Computed values

| Compound | System | Theory | Remark | BE(Co 2p3/2) relative to the Fermi edge with single-line experimental calibration [eV] |
|---|---|---|---|---|
| uncovered (0001) face of cobalt | surface Co atom (bonded to 9 Co, and to 2 C of the adsorbate; 0.1 Å above the adsorbate-free surface's top heavy atom) beside intact adsorbed hexafluorobutadiene, coverage 1.19 per nm² | r²SCAN ΔSCF on r²SCAN+rVV10 geometries | its lab check passed, but had no case like this; its calibration, in a metal, may not carry over; about the mean of a spin-split line | 778.52 |
| adsorbate-free CoSi₂(111) cut to expose an intact Si-Co-Si sandwich layer | surface Co atom (bonded to 7 Si, and to O of the adsorbate; 0.5 Å below the adsorbate-free surface's top heavy atom) beside reacted CF3COOH (split into OH (on Co and Si) and C2F3O (on Co and Si)), coverage 0.91 per nm² | PBEsol ΔSCF on r²SCAN+rVV10 geometries | its lab check passed, but had no case like this; its calibration, in a metal, may not carry over; other products may be lower | 778.28 |